Computed values

6H-SiC [P63mc], started as P63mc (form 1) by PBE (remark: doubtful: it includes the strain energy of another functional's geometry) => energy relative to the Imm2 structure -677.3 meV/atom
Mg2O3Zn [P-3m1] by PET-OMAD-S+D3(BJ) (machine-learned potential) => volume 9.3 Å³/atom
HfSeTe, two-dimensional structure by PBEsol (remark: doubtful) => ionization energy 5.31 eV
monoclinic C5Nb6, +1.5% (010) biaxial strain by optB88-vdW => density of states within about 0.4 eV of the Fermi level 0.348 states/eV per atom